DFT results

| Formula | Space group | Functional | Magnetic moment [Bohr magnetons per atom] |
|---|---|---|---|
| Zn2MgS3 | Cmc21, #36 | r2SCAN | 0.00 |
| Al2Sr3O6 | R-3, #148 | r2SCAN | 0.00 |